Calculated properties

## SiO2 on the polar faces of GaN, added F atom (bonded to 1 Ga at 1.78 Å; 0.9 Å into the amorphous SiO2 from the interface at the Ga face (0001) of GaN) at a Ga dangling bond (backed by three N) with added F (charge 0; at the interface at the Ga face (0001) of GaN) in a stack
HSE06 results
remark: one small model of the interface
ground-state F partial charge from intrinsic atomic orbitals: -0.54 e

## Al$_{0.25}$Ga$_{0.75}$N(0001)–Al$_2$O$_3$ interface structure, added F atom (bonded to 1 Al at 1.91 Å; 1.4 Å into the Al0.25Ga0.75N from the interface at the Ga face (0001) of Al0.25Ga0.75N) at an N vacancy with added F (charge +2; 1.4 Å into the Al0.25Ga0.75N from the interface at the Ga face (0001) of Al0.25Ga0.75N) in a stack
HSE06 results
remark: one small model of the interface; the glass has partly ordered
ground-state F partial charge from intrinsic atomic orbitals: -0.46 e

## model 4 of SiO$_2$ on polar 4H-SiC surfaces, added F atom (bonded to 1 Si at 1.61 Å; 0.4 Å into the amorphous SiO2 from the interface at the Si face (0001) of 4H-SiC) at a regular C-C bond with added 2 F (charge 0; 0.4 Å into the 4H-SiC from the interface at the Si face (0001) of 4H-SiC) in a stack
HSE06 results
remark: one small model of the interface; a bond of the stack has broken; the named bond stays whole, and another breaks
ground-state F partial charge from intrinsic atomic orbitals: -0.51 e

## amorphous HfO2 on amorphous In2O3, added F atom (bonded to 1 In at 2.21 Å and 2 Hf at 2.28 to 2.35 Å; 2.3 Å into the amorphous HfO2 from the interface) at an O vacancy with added F (charge +1; 2.3 Å into the amorphous HfO2 from the interface) in a stack
HSE06 results
remark: one small model of the interface
ground-state F partial charge from intrinsic atomic orbitals: -0.52 e